Calculated properties

crystal & space group & case & functional & result \\
\hline
GaInO$_{3}$ & Cm & - & PBE & lattice constant a 12.89 Å; cell parameter along the b axis 3.276 Å; c 6.138 Å; crystallographic density D$_{x}$ 6.076 g cm⁻³; ⟨d$_{NN}$⟩ 1.966 Å; angle between the a and c axes of the conventional cell 101.2 degrees \\
ordered W$_{0.5}$Mo$_{0.5}$SSe & P-6m2 & biaxially strained by -2.4% in the (0001) plane & rev-vdW-DF2 & lattice constant a 3.154 Å; c 12.89 Å; crystallographic density D$_{x}$ 7.499 g cm⁻³; ⟨d$_{NN}$⟩ 2.463 Å; d$_{min}$(S–first shell) 2.414 Å; distance from S to its farthest first-shell neighbor 2.414 Å \\
AgCu$_{5}$Sn$_{2}$ & Pm & uniaxial strain ε = +0.8% along [001] & LDA & lattice constant a 4.804 Å; cell parameter along the b axis 4.275 Å; c 5.523 Å; crystallographic density D$_{x}$ 9.707 g cm⁻³; ⟨d$_{NN}$⟩ 2.602 Å; d$_{min}$(Sn–first shell) 2.676 Å \\
ordered Sn$_{0.5}$Ge$_{0.5}$ & P3m1 & biaxially strained by +2% in the (0001) plane & r2SCAN & lattice constant a 4.403 Å; c 14.22 Å; crystallographic density D$_{x}$ 5.324 g cm⁻³; ⟨d$_{NN}$⟩ 2.623 Å; d$_{min}$(Ge–first shell) 2.498 Å; distance from Ge to its farthest first-shell neighbor 2.684 Å \\
O$_{2}$PbSn & P4mm & biaxially strained by +1.2% in the (001) plane & rev-vdW-DF2 & lattice constant a 3.968 Å; c 4.868 Å; crystallographic density D$_{x}$ 7.755 g cm⁻³; ⟨d$_{NN}$⟩ 2.271 Å; d$_{min}$(Pb–first shell) 2.369 Å; distance from Pb to its farthest first-shell neighbor 2.369 Å \\
GeN$_{2}$OSi & Cm & uniaxial strain ε = -2% along [100] & PBE & lattice constant a 5.559 Å; cell parameter along the b axis 9.220 Å; c 5.039 Å; crystallographic density D$_{x}$ 3.723 g cm⁻³; ⟨d$_{NN}$⟩ 1.720 Å; d$_{min}$(O–first shell) 1.646 Å \\
ordered Ta$_{0.5}$Nb$_{0.5}$P & Pc & biaxially strained by +1.5% in the (001) plane & PBEsol & lattice constant a 4.761 Å; cell parameter along the b axis 4.761 Å; c 6.063 Å; crystallographic density D$_{x}$ 8.824 g cm⁻³; ⟨d$_{NN}$⟩ 2.523 Å; d$_{min}$(Nb–first shell) 2.522 Å \\
VNb3N4 & R-3m & - & PBEsol & lattice constant a 3.048 Å; c 29.83 Å; crystallographic density D$_{x}$ 8.005 g cm⁻³; ⟨d$_{NN}$⟩ 2.143 Å; d$_{min}$(Nb–first shell) 2.177 Å; distance from Nb to its farthest first-shell neighbor 2.184 Å \\
Al$_{4}$Ni$_{3}$Pt & P4/mmm & biaxially strained by +2.4% in the (001) plane & PBE & lattice constant a 2.983 Å; c 11.58 Å; crystallographic density D$_{x}$ 7.719 g cm⁻³; ⟨d$_{NN}$⟩ 2.542 Å; d$_{min}$(Pt–first shell) 2.654 Å; distance from Pt to its farthest first-shell neighbor 2.994 Å \\
Co$_{3}$TaTi$_{2}$ & Cm & uniaxial strain ε = -1.6% along [001] & r2SCAN & lattice constant a 11.32 Å; cell parameter along the b axis 3.715 Å; c 7.610 Å; crystallographic density D$_{x}$ 9.414 g cm⁻³; ⟨d$_{NN}$⟩ 2.450 Å; d$_{min}$(Co–first shell) 2.371 Å \\
GeAs2S2Te2 & I-4m2 & - & r2SCAN & lattice constant a 5.484 Å; c 11.43 Å; crystallographic density D$_{x}$ 5.234 g cm⁻³; ⟨d$_{NN}$⟩ 2.685 Å \\
DySmFe17 & R3m & - & PBE & lattice constant a 8.469 Å; c 12.44 Å \\